Relaxed structures from a DFT study of the gas-phase ligand exchange Zr(C2H5)Cl3 + Zn(C2H5)2 → Zr(C2H5)2Cl2 + Zn(C2H5)Cl

They can include metastable forms and fragments. Learned potentials proposed many of the starting structures.

A free molecule (4 C, 2 Cl, 10 H and 1 Zr atoms, singlet), relaxed in ωB97X-D3(BJ):
17
pbc="F F F"
Zr -0.463 -0.149 -1.235
C 0.145 1.794 -0.431
H 0.349 2.508 -1.245
H -0.476 2.291 0.327
C 1.428 1.184 0.146
H 1.449 1.191 1.246
H 2.346 1.662 -0.227
H 1.581 0.1 -0.12
C -0.251 -1.828 0.152
H 0.751 -2.203 0.407
H -0.878 -2.677 -0.162
C -0.893 -1.012 1.281
H -1.263 0.003 0.96
H -1.794 -1.482 1.7
H -0.195 -0.791 2.101
Cl 0.916 -0.397 -3.124
Cl -2.751 -0.195 -1.775

An intermediate (6 C, 3 Cl, 15 H, 1 Zn and 1 Zr atoms, singlet), relaxed in ωB97X-D3(BJ):
26
pbc="F F F"
Zr -1.348 -0.199 0.625
C -3.212 -0.459 -0.524
H -3.131 -0.497 -1.617
H -4.014 0.228 -0.221
C -3.335 -1.832 0.119
H -3.258 -2.66 -0.599
H -2.503 -2.079 0.855
H -4.237 -1.955 0.735
Cl 0.048 -1.786 1.922
Cl -2.447 0.914 2.404
Cl -0.274 -1.305 -1.394
Zn 1.439 -0.69 0.203
C 3.391 -0.844 0.032
H 3.615 -1.597 -0.743
H 3.8 -1.25 0.973
C 4.08 0.485 -0.313
H 3.711 0.905 -1.264
H 3.909 1.25 0.464
H 5.174 0.379 -0.416
C 0.355 1.312 0.405
H 1.382 1.541 0.081
H 0.263 1.735 1.42
C -0.628 1.97 -0.572
H -0.254 1.923 -1.603
H -0.87 3.009 -0.307
H -1.656 1.5 -0.665

An intermediate (6 C, 3 Cl, 15 H, 1 Zn and 1 Zr atoms, singlet), relaxed in ωB97X-D3(BJ):
26
pbc="F F F"
Zr -1.32 0.288 0.38
C -2.609 -1.274 -0.421
H -3.317 -1.643 0.336
H -2.109 -2.107 -0.928
C -3.199 -0.231 -1.35
H -4.262 -0.018 -1.17
H -2.733 0.806 -1.233
H -3.021 -0.439 -2.414
Cl -0.284 -1.472 1.705
Cl -2.991 1.464 1.598
Cl 0.084 0.057 -1.627
Zn 1.53 -0.024 0.554
C 3.251 -0.918 0.296
H 3.759 -1.014 1.271
H 3.905 -0.28 -0.324
C 3.091 -2.3 -0.355
H 2.464 -2.968 0.259
H 2.608 -2.23 -1.343
H 4.061 -2.809 -0.502
C 0.489 1.671 1.23
H 1.446 2.023 1.65
H -0.153 1.586 2.131
C -0.05 2.739 0.276
H 0.691 2.99 -0.496
H -0.374 3.654 0.796
H -0.956 2.451 -0.318
